Simulation summary

Crystal & Space group & Case & Method & Principal ¹³C hyperfine value (smallest in size) [MHz] & Principal ¹³C hyperfine value (middle in size) [MHz] & Principal ¹³C hyperfine value (largest in size) [MHz] & Core-polarization part of the isotropic ¹³C hyperfine coupling [MHz] \\
\hline
4H-SiC & P63mc & Mg on Si's site next to S on C's site, 4H polytype, charge +1, spin 1/2, on the quasi-cubic site of C and the quasi-cubic site of Si, about C1 symmetry, nucleus: C with 4 Si at 1.88 to 1.90 Å, 2.84 Å from the atom with the most spin & HSE06 & 1.45 & 1.53 & 32.5 & -11.7 \\